the aqueous conversion of [Cu(C6H8N3O2)(H2O)4]⁺ (octahedral, doublet, ligand bound by 1 amine N and 1 ring N, protonated at ring N) to [Cu(C6H8N3O2)(H2O)2]⁺ (square pyramidal, doublet, ligand bound by 1 amine N, 1 carboxyl O and 1 ring N, protonated at ring N) (balanced by liquid water; ligand, in any protonation state: L-histidinate) was studied in LC-ωPBE-D3(BJ)/SMD//B3LYP-D4 with no outer waters (remark: not checked against measurements), where its standard Gibbs energy change at 25 °C equals -14.1 kJ/mol. Within r2SCAN meta-GGA, an O atom (bonded to 3 In; 3.89 Å from the defect) at an O vacancy (charge +2; the missing O was bonded to 1 In, 1 Ga and 2 Zn; nearest metals Zn at 2.2 Å, Zn at 2.4 Å, Ga at 2.5 Å, In at 2.6 Å and Ga at 3.5 Å) in InGaZnO₄ in the amorphous phase (remark: such values missed their lab check; a learned potential made the glass) is found to have a quadrupole coupling C_Q of ¹⁷O of 4.27 MHz and a field-gradient asymmetry η of 0.77. Within LAK on r²SCAN geometries, an O atom (bonded to 2 In and 2 Zn at 1.90 to 2.61 Å) in a-In-Zn-O (cation ratio In:Zn = 1:2) (undefected host, quenched structure no. 3) (remark: such values missed their lab check; a learned potential made the glass) is found to have a quadrupole coupling C_Q of ¹⁷O of 2.78 MHz. the product complex for the gas-phase abstraction reaction B(CH₃)₃ + NH₂ → B(CH₂)(CH₃)₂ + NH₃ (in the doublet electronic state) was studied in ωB97X-D3(BJ), where its C-H distance (bond that the reaction breaks) equals 2.82 Å, its C-H Mayer bond order (bond that the reaction breaks) equals 0.00, its N-H distance (bond that the reaction forms) equals 1.02 Å and its N-H Mayer bond order (bond that the reaction forms) equals 0.96. the gas-phase reactant complex of Nb(N(CH₃)₂)5 + HCOOH -> Nb(N(CH₃)₂)4(HCOO) + HN(CH₃)₂ (protolysis) (spin multiplicity 1) was studied in ωB97X-D3(BJ), where its entropy at 298 K and 1 bar relative to the separated reactants equals -170.0 J/(mol K) and its total Hirshfeld charge on the first reactant's atoms equals 0.14 e. Within r²SCAN on r²SCAN+rVV10 geometries, a C atom (bonded to N and 3 C; one of 2 alike) of intact adsorbed W(NtBu)2(NMe2)2 on hydroxylated monoclinic HfO₂(-111) surface (2.3 terminal OH/nm², 2.3 bridging OH/nm²) (0.57 nm⁻² coverage) (remark: at best metastable, as a reacted form is lower) is found to have a Bader charge of C (ground state) of 0.47 e, a Bader charge of C (with the core hole, counting its charge) of -0.66 e and an adsorbate's gain of Bader electrons with the core hole (which overstates the charge transfer) of 0.14. Within RPBE, one Mo atom coadsorbed with 0.25 monolayer of N on Rh(111) (remark: the same calculation in r2SCAN+rVV10 missed its lab check on metal adatoms; the added element's arrangement is assumed) is found to have an adsorption energy from the free atom (negative if bound) of -5.615 eV. Within ωB97M-V/SMD//B3LYP-D4, the aqueous cleavage of the Si-H bond of SiH3-H by NH2O⁻ (3 further explicit waters, etchant at 1 mol/L, associative path) (remark: this method missed its lab check) is found to have a Gibbs energy of the reactant complex relative to the separated reactants (25 °C) of 25.3 kJ/mol, a Gibbs energy of the first transition state relative to the separated reactants (Si-O forms and H transfer, 25 °C) of 39.1 kJ/mol, a Gibbs energy of the intermediate relative to the separated reactants (adduct, 25 °C) of 5.9 kJ/mol, a Gibbs energy of the second transition state relative to the separated reactants (Si-H breaks and H transfer, 25 °C) of 68.2 kJ/mol and a Gibbs energy of the product complex relative to the separated reactants (25 °C) of -66.2 kJ/mol.